Computed values

Mn₄O₇ (R3̄, No. 148); r2SCAN+U; largest atomic moment 4.01 μB; magnetisation 0.00 T; lead of parallel spins over the best other order -11 meV per magnetic atom
ZrFeAs (P-62m); DFT-r2SCAN; largest atomic moment 2.32 μB; magnetisation 0.00 T; size of the spin polarisation at Fermi level 0.0 %; lead of parallel spins over the best other order -108 meV per magnetic atom
PdTiF₈ (Imm2, No. 44); DFT-r2SCAN; formation energy -2.48 eV per atom
GdPd (Pm3̄m, No. 221); DFT-r2SCAN; bulk modulus 93 GPa
Ca2AsF (I-42d); DFT-r2SCAN; volume 22.0 Å³ per atom
MoF3 (Pm-3m); r2SCAN+U; largest atomic moment 1.74 μB; magnetisation 0.00 T; lead of parallel spins over the best other order -90.8 meV per magnetic atom; vs observed: MoF3 (rhombohedral VF3 type, R-3c): ordered moment = 3 μB (for Mo, approximate, neutron diffraction)
V₃B₂O₈ (R3m, No. 160); DFT-PBE; calculated band gap 0.00 eV
LiMoF6 (P-1); r2SCAN+U (remark: the magnetic order is undecided); largest atomic moment 0.53 μB; magnetisation 0.11 T; lead of parallel spins over the best other order 0.0 meV per magnetic atom
NH4FeCl4 (I41/a); r2SCAN+rVV10; calculated least direct gap 2.20 eV
RbNiCl3 (Pm-3m); DFT-PBE; magnetic moment 0.00 μB per atom
half-Heusler NaMgP (F4̄3m, No. 216); r2SCANh; magnetic moment 0.00 μB per atom
NaPrTc₂O₆ (R32, No. 155); DFT-r2SCAN; formation energy -2.27 eV per atom
K₄NbS₂F₃ (R3m, No. 160); HSE06+D3; volume 18.1 Å³ per atom
Ba₃PdSe₅ (P2₁/m, No. 11); r2SCAN+rVV10; formation energy -1.63 eV per atom
LiSiP (Cmcm, No. 63); LAK; density 2.02 g/cm³; energy above competing phases 89 meV/atom; states at Fermi level 0.02 per eV per atom
Li₃AlGeO₅ (Pna2₁, No. 33); r2SCANh; calculated least direct gap 5.93 eV; density 3.25 g/cm³; energy above competing phases 0 meV/atom
CsSrSb (P4/nmm, No. 129); DFT-PBE; magnetic moment 0.00 μB per atom
CuNiGa₄S₈ (P1, No. 1); DFT-r2SCAN; volume 20.4 Å³ per atom
Mn(ClO₄)₂ (R3̄, No. 148); r2SCAN+U; formation energy -0.43 eV per atom
FeGe₂Se₅ (C222₁, No. 20); DFT-r2SCAN; density 4.76 g/cm³; energy above competing phases 28 meV/atom; cohesive energy 3.45 eV/atom
Li₅Co₂F₁₂ (C2, No. 5); r2SCAN0; band gap by r2SCAN0 4.74 eV
Ta₆Ni₈Os₈Be₇ (Fm3̄m, No. 225); DFT-r2SCAN; density 14.64 g/cm³; energy above competing phases 146 meV/atom; cohesive energy 6.37 eV/atom; states at Fermi level 0.64 per eV per atom
(BrCl)(ICl) (Aem2, No. 39); r2SCAN+D3; volume 31.6 Å³ per atom
ZrGeTe (I4/mmm); DFT-r2SCAN; formation energy -0.83 eV per atom